Computed values

TaRh<sub>2</sub>Ni(100) in I4/mmm, 5.8 Å slab by AM05 => E<sub>surf</sub> 2.92 J/m2
CsVSe<sub>2</sub>(001) in C2/c, 10.6 Å slab by DFT-HSE06 (remark: doubtful: the run may have ended in a false, metastable or unconverged electronic or spin state) => largest atomic spin magnetic moment 2.157 μ_B
Y3Pd3Ag2 in P63/mcm by DFT-PBEsol => DOS within ~0.4 eV of E<sub>F</sub> 0.635 states/eV per atom, elastic stiffness coefficient c<sub>11</sub> 121.5 GPa, elastic stiffness coefficient c<sub>12</sub> 62.72 GPa, elastic stiffness coefficient c<sub>13</sub> 48.00 GPa, elastic stiffness coefficient c<sub>33</sub> 143.5 GPa, elastic stiffness coefficient c<sub>44</sub> -4.81 GPa
Ba<sub>3</sub>Al<sub>5</sub> in P6<sub>3</sub>/mmc, point defect Ge<sub>Al</sub> (3-fold site), substituted fraction x = 1/20 by HSE03 => DOS within ~0.4 eV of E<sub>F</sub> 0.369 states/eV per atom